Simulation summary

r2SCAN meta-GGA gives a native Al interstitial in Al3 Os2 (space group I4/mmm) (remark: not checked against measurements; uses lower magnetic states in which it wasn't relaxed) a pressure derivative of the migration enthalpy, ∂H$_{m}$/∂p, for jumps within the basal plane of 0.0 Å³, an in-plane attempt frequency ν* (Vineyard), basal plane of 0.90 THz and an unstable-mode frequency (magnitude) at the saddle point for a jump in the ab plane of 0.9 THz.

HSE06 on r2SCAN geometries (VASP) gives interstitial Li at the extrinsic stacking fault on (111) in Ge (space group Fd-3m) (charge +1) (remark: not checked against measurements) a segregation energy at the most favorable site in or next to the fault (negative if bound) of -0.084 eV.

harmonic transition-state theory on optB88-vdW//rev-vdW-DF2 predicts that Nb(N(CH$_{3}$)$_{2}$)4 → Nb(N(CH$_{3}$)$_{2}$)3 + N(CH$_{3}$)$_{2}$ (all species adsorbed, NbSi$_{2}$(10$\bar{1}$2), Si termination) (remark: the same calculation in rev-vdW-DF2 missed its lab check on barriers) has a log10 k$_{f}$(200 °C) in s⁻¹ of 9.5, a log10 k$_{f}$(300 °C) in s⁻¹ of 10.1, a log10 k$_{f}$(400 °C) in s⁻¹ of 10.5 and a log10 of the backward rate constant in site⁻¹ s⁻¹ at 300 °C and unit coverages of -7.3.

B3LYP-D4/C-PCM with no outer waters gives aqueous [TeO(HO2)(OH)4]⁻ (octahedral, singlet, ligand bound by 1 O, protonated at O; ligand, in any protonation state: peroxide) an O–H bond length for the most positively charged H of 0.976 Å, a ZPE correction of 191.5 kJ/mol and a ligancy of Te of 6.

LAK on r2SCAN geometries predicts that an O atom (bonded to 2 Ga; to 3 Ga without the defect; 1.70 Å from the defect) at interstitial H (charge -1; as a hydroxyl; nearest metals Zn at 2.3 Å, Zn at 2.4 Å, In at 2.5 Å, Ga at 2.6 Å and Ga at 2.8 Å) in amorphous In-Ga-Zn oxide (In:Ga:Zn = 1:1:2) (remark: such values missed their lab check; a learned potential made the glass; it may ionize in a larger cell; metals trap two of the electrons, and in HSE06 such forms are almost never as stable as charge +1) has a NQCC C_Q for ¹⁷O of -4.26 MHz.

HSE06 on r2SCAN geometries predicts that an O atom (bonded to 4 Zn; 3.96 Å from the defect) at interstitial H (charge -1; as a hydroxyl; nearest metals Zn at 2.4 Å, Zn at 2.6 Å, Zn at 2.7 Å, Zn at 2.7 Å and Zn at 2.9 Å) in amorphous ternary oxide containing indium and zinc in a mole ratio of 1 to 1 (remark: such values missed their lab check; a learned potential made the glass; it may ionize in a larger cell; metals trap two of the electrons, and in HSE06 such forms are almost never as stable as charge +1; includes a lasting rearrangement of the glass) has a NQCC C_Q for ¹⁷O of 0.71 MHz.

HSE06 on r2SCAN geometries gives a Ga atom (bonded to 5 O; 3.68 Å from the defect) at an O vacancy holding two H (charge +2; as one H on metal and a hydroxyl; the missing O was bonded to 3 Ga; nearest metals Ga at 1.8 Å, Ga at 1.8 Å, Ga at 2.6 Å, Ga at 3.1 Å and Ga at 3.5 Å) in Ga$_{2}$O$_{3}$ (amorphous) (remark: such values missed their lab check; a learned potential made the glass) a nuclear quadrupole coupling constant C_Q of ⁷¹Ga of -17.8 MHz.

r2SCAN meta-GGA predicts that an O atom (bonded to 2 In, 1 Ga and 1 Zn; to 2 In and 1 Ga without the defect; 3.86 Å from the defect) at an O vacancy holding two H (charge +2; as one H on metal and a hydroxyl; the missing O was bonded to 3 Zn; nearest metals Zn at 1.8 Å, Zn at 2.2 Å, Zn at 2.5 Å, Zn at 3.2 Å and In at 3.7 Å) in a-InGaZnO$_{4}$ (cooling rate 270 K/ps) (remark: such values missed their lab check; a learned potential made the glass) has a NQCC C_Q for ¹⁷O of -1.90 MHz and a quadrupole asymmetry parameter η of 0.26.

rev-vdW-DF2//PBE0-D3(BJ) gives the gas-phase reaction Al(CH3)BrCl → AlBr + CH3Cl (remark: the same calculation in ωB97M-V missed its lab check on main-group barriers) an activation enthalpy at 298 K (one step) of 372.2 kJ/mol.

a collision-limit estimate on CCSD(T)//PBE0-D3(BJ) predicts that the gas-phase reaction [InMe2(OH)]2 → 2 InMe2(OH) (remark: not checked against measurements) has an upper-bound log10 k(p→∞) at 200 °C, with k in s⁻¹ of -2.4, an upper-bound log10 k(p→∞) at 300 °C, with k in s⁻¹ of 1.5 and an upper-bound log10 k(p→∞) at 400 °C, with k in s⁻¹ of 4.2.

ωB97M-V//ωB97X-D3(BJ) predicts that the gas-phase release of a singly charged fluorine cation from CaF$_{2}$⁺ to form CaF (remark: not checked against measurements) has a reaction energy for dissociation at 0 K of 12.58 eV.

r2SCAN+rVV10 predicts that the polar Pca2₁ phase of Hf$_{0.5}$Zr$_{0.5}$O$_{2}$ with 6.25 cat.% Gd and 6.25 cat.% Ta (zero stress, single Hf$_{14}$Zr$_{14}$Gd$_{2}$Ta$_{2}$O$_{64}$ SQS cell, homogeneous polarization switching with polar and spacer layers interchanged) (remark: another path to the same state is lower; 4f levels left out) has a V$_{TS}$ per cation of 36.09 Å³ and a calculated energy gap (at the transition state) of 4.64 eV.

r2SCAN+rVV10 predicts that the reaction Si-O + NH3 → Si-NH2 + H-O of one molecule with one Si-O bond in non-crystalline SiO$_{2}$ with 1 mol of OH per 6 mol of Si (simulation cell Si$_{36}$O$_{75}$H$_{6}$) (for cleavage of one 1.63 Å bond selected for a low transition-state energy, where the attacked Si has 4 O neighbors and the departing O has 2 Si neighbors, with an Si–O–Si angle of 138°) (remark: barely checked against measurements; the glass is a bond-switching model; probably about 0.2 eV too low, to judge by coupled cluster on molecules) has a saddle-point energy (isolated molecule + pristine glass taken as zero) of 0.24 eV and an activation energy E$_{a}$ from the lowest-energy pre-reaction state at the bond of 0.78 eV.

HSE06 band edges on the r2SCAN+rVV10 line-up gives a shorted MIM capacitor with a wurtzite AlN(0001) dielectric and Al(111) electrodes (film thickness 6 cation planes, face-centered cubic aluminum strained in-plane to match the film, atomically sharp interfaces, single-domain state) (remark: this method missed its lab check; the film is so thin that its interfaces distort its middle; an electrode reconstructed) a Φ$_{n}$ (P pointing away from the interface) of 2.35 eV, a conduction-band offset from the electrode Fermi level (P toward the interface) of 2.45 eV, a p-type SBH (polarization away from the interface) of 3.32 eV and a hole barrier Φ$_{h}$ at the interface with positive bound polarization charge of 3.22 eV.

r2SCAN on r2SCAN+rVV10 geometries gives a free-standing (001) slab of polar orthorhombic (Pca21) ZrO$_{2}$ with 2 cation layers (polar axis ∥ c, 2 (O → 2 F)/27 Å² on each face, +/− faces defined by as-cut P) (remark: not checked against measurements; the film left that phase as it relaxed, and what it became depends on the search) an area-normalized excess energy ΔE/2A (average of both faces, relative to the crystal and free HF and H$_{2}$O at 0 K) of -1.571 J m⁻², an E$_{rel}$ w.r.t. bulk monoclinic P21/c, HF(g) and H$_{2}$O(g) at 0 K of -1258.7 meV per cation and a vacuum level of the positively polarized surface relative to the negatively polarized surface of 0.00 eV.

RPBE on rescaled r2SCAN geometries gives a free-standing [111] NW (diameter 1.31 nm) of Al3 Sc1 (space group Pm$\bar{3}$m) (wire stoichiometry Al$_{42}$Sc$_{14}$, 56 atoms in the 1D unit cell, temperature 300 K, axial current flow) (remark: not checked against measurements) a Sharvin conductance at a Fermi-level offset of -0.2 eV of 4.36 G₀, a Sharvin conductance at a Fermi-level offset of -0.1 eV of 4.44 G₀, a Sharvin conductance at a Fermi-level offset of +0.1 eV of 3.11 G₀ and a Sharvin conductance at a Fermi-level offset of +0.2 eV of 2.17 G₀.

B2GP-PLYP-D3(BJ)//ωB97X-D3(BJ) predicts that gaseous Mo(PMe3) (name: (trimethylphosphine)molybdenum) (remark: not checked against measurements; a ground state's spin is unsure) has a vertical IE of 4.91 eV and an adiabatic IP of 4.81 eV.

RPBE//r2SCAN+rVV10 predicts that the removal of one surface atom as SiF4(g) on HF/SiO$_{2}$(0001) (α-quartz, 7.0 molecules nm⁻² adsorbed on the clean siloxane-bridged surface) (1.44 nm² supercell) (remark: not checked against measurements; a rebuilt layer, which a real surface needn't reach; an upper bound) has an energy required for removal at the least strongly held site found, any ligands being taken from the surface of 1.33 eV.

ωB97M-V//ωB97X-D3(BJ) predicts that the gas-phase dissociative electron attachment e⁻ + Te(tBu) → Te + tBu⁻ (remark: not checked against measurements) has a minimum energy thermochemically required for the reaction at 0 K of 2.12 eV.

B2GP-PLYP-D3(BJ)//ωB97X-D3(BJ) predicts that gaseous TaHCl2 (name: dichlorohydridotantalum) (remark: not checked against measurements) has a vertical IE of 7.99 eV, an adiabatic IP of 7.75 eV and a vertical EA of 1.03 eV.

r2SCAN meta-GGA predicts that the bcc Mo(110) / 3 atomic planes of Ta-terminated rock-salt TaN(111) / bcc W(110) junction (bottom-up layer order, 6:5:6 surface meshes in the common cell, largest strain 1.1%, in-plane misorientation of close-packed rows 19° between layers 1 and 2 and 19° between layers 2 and 3) (remark: an idealized interface) has a lower molybdenum net Bader charge per unit area of -1.8 e/nm², a net sheet charge density of the TaN (Bader partitioning) of 4.4 e/nm² and an upper tungsten net Bader charge per unit area of -2.6 e/nm².

DFT (PBEsol) gives antisite disorder in Pt2Al3 (space group P-3m1) (long-range order parameter 0.75, where 1 is ordered and 0 random) a r.m.s. atomic displacement √⟨u²⟩ relative to the lattice sites of 0.32 Å and a largest principal strain against the perfect crystal at equal volume (in any cell, uncertain by up to 2 points) of 0.9 %.

PBE0-D3(BJ)/SMD//B3LYP-D4 gives the aqueous cleavage of the Si-Si bond of Si(NH2)3-SiH3 (a cluster model of silicon-rich nitride) by HF (with 3 extra explicit water molecules and 1 M etchant, via an associative route) (remark: this method missed its lab check) a Gibbs free energy change for forming the third intermediate (adduct) from the isolated reactants at 25 °C of -57.2 kJ/mol, a ΔG(TS4) vs. separated reactants (Si-F formation, 25 °C) of -7.4 kJ/mol, a ΔG of adduct intermediate IM4 with respect to the separate reactants at 25 °C of -47.3 kJ/mol, a Gibbs energy of the fifth transition state relative to the separated reactants (Si-Si breaks, 25 °C) of -8.8 kJ/mol, a Gibbs energy of the fifth intermediate relative to the separated reactants (with the bond broken and a new group on the center, 25 °C) of -55.0 kJ/mol and a Gibbs energy of the sixth transition state relative to the separated reactants (H transfer, 25 °C) of -49.5 kJ/mol.

DFT (PBEsol) gives wurtzite Al0.75Sc0.25N with Gd on 2.08% of the cation sites (stress-free, one quasi-random Al35Sc12GdN48 cell, uniform polarization reversal through the layered hexagonal structure) (remark: not checked against measurements) a ΔE$_{sw}$ (switching barrier) of 93.8 meV per formula unit and an energy of the polarization-reversed state with respect to the starting state, for a fixed dopant arrangement of 8.2 meV per formula unit.